Computed values

| Formula | Symmetry | Method | Remark | Energy of mixing from Pt2Ag and Ti2Ag in the Cmmm structure [meV/atom] |
|---|---|---|---|---|
| TiPtAg | P2/m, monoclinic | r2SCAN | doubtful: it includes the strain energy of another functional's geometry | -387.4 |